Calculated properties

| crystal | system | functional | remark | bond dissociation energy at 0 K [eV] |
|---|---|---|---|---|
| the gas-phase dissociation Sn(OMe)3 → Sn(OMe)2 + OCH3 | - | B2GP-PLYP-D3(BJ)//ωB97X-D3(BJ) | not checked against measurements | 1.14 |
| the gas-phase dissociation Hf(SiMe3)Cl3 → HfCl3 + SiMe3 | - | r2SCAN-D4//ωB97X-D3(BJ) | not checked against measurements | 2.53 |
| the gas-phase dissociation Nb(NtBu)(NEt2)3 → Nb(NEt2)3 + NtBu | - | r2SCAN-D4//ωB97X-D3(BJ) | not checked against measurements | 5.52 |
| gas-phase dissociation SnCl2(OtBu) → SnCl2 + OtBu | - | B2GP-PLYP-D3(BJ)//ωB97X-D3(BJ) | not checked against measurements | 1.46 |
| gas-phase dissociation ZrMeCl2 → ZrMeCl + Cl | - | B2GP-PLYP-D3(BJ)//ωB97X-D3(BJ) | not checked against measurements; a ground state's spin is unsure | 5.43 |
| removal of one hydrogen atom from an isolated HCOF molecule to leave FCO | - | r2SCAN-D4//ωB97X-D3(BJ) | not checked against measurements | 4.12 |
| gas-phase dissociation Zr(MeCp) → Zr + MeCp | - | CCSD(T)//ωB97X-D3(BJ) | not checked against measurements; a ground state's spin is unsure; an atom's spin-orbit lowering may be too small | 3.97 |
| reaction ZrCl<sub>4</sub>(AsH<sub>3</sub>)(g) → ZrCl<sub>4</sub>(g) + AsH<sub>3</sub>(g) | - | ωB97M-V//ωB97X-D3(BJ) | not checked against measurements | 0.28 |
| removal of one bromine atom from an isolated PFBr molecule to leave PF | - | ωB97M-V//ωB97X-D3(BJ) | not checked against measurements | 2.86 |
| the gas-phase dissociation SiH(SH) → SiH + SH | - | r2SCAN-D4//ωB97X-D3(BJ) | not checked against measurements | 3.80 |
| the gas-phase dissociation Os(OH)2 → Os(OH) + OH | - | PBE0-D3(BJ)//ωB97X-D3(BJ) | not checked against measurements; a ground state's spin is unsure | 4.27 |
| the gas-phase dissociation MoF4(OH) → MoF4 + OH | - | B2GP-PLYP-D3(BJ)//ωB97X-D3(BJ) | not checked against measurements | 3.39 |
| gas-phase dissociation BMe2Et → BMe2 + C2H5 | - | PBE0-D3(BJ)//ωB97X-D3(BJ) | not checked against measurements | 4.10 |
| gas-phase dissociation AlMe(iPr) → AlMe + iPr | - | CCSD(T)//ωB97X-D3(BJ) | not checked against measurements | 1.40 |
| gas-phase dissociation W(O)Me2 → WMe2 + O | - | ωB97M-V//ωB97X-D3(BJ) | not checked against measurements; a ground state's spin is unsure | 7.62 |
| gas-phase dissociation SnMe3(Me-amd) → SnMe2(Me-amd) + CH3 | Me-amd: N,N'-dimethylacetamidinato | PBE0-D3(BJ)//ωB97X-D3(BJ) | not checked against measurements | 2.78 |
| the gas-phase dissociation WOCl4(OH2) → WCl4(OH2) + O | - | PBE0-D3(BJ)//ωB97X-D3(BJ) | not checked against measurements | 5.83 |
| removal of one oxygen atom from an isolated POI<sub>2</sub> molecule to leave PI<sub>2</sub> | - | CCSD(T)//ωB97X-D3(BJ) | not checked against measurements | 4.81 |
| gas-phase dissociation TiCl4(NMe3) → TiCl3(NMe3) + Cl | - | ωB97M-V//ωB97X-D3(BJ) | not checked against measurements | 2.77 |
| removal of one oxygen atom from an isolated TeO(OH) molecule to leave Te(OH) | - | ωB97M-V//ωB97X-D3(BJ) | not checked against measurements | 3.69 |
| gas-phase dissociation GaBr3(PMe3) → GaBr2(PMe3) + Br | - | r2SCAN-D4//ωB97X-D3(BJ) | not checked against measurements | 3.81 |
| gas-phase dissociation Mg(iPr)Cl → MgCl + iPr | - | PBE0-D3(BJ)//ωB97X-D3(BJ) | not checked against measurements | 1.98 |
| the gas-phase dissociation SnCl(OEt) → Sn(OEt) + Cl | - | B2GP-PLYP-D3(BJ)//ωB97X-D3(BJ) | not checked against measurements | 4.17 |
| removal of one oxygen atom from an isolated Hf(O)H molecule to leave HfH | - | B2GP-PLYP-D3(BJ)//ωB97X-D3(BJ) | not checked against measurements | 7.95 |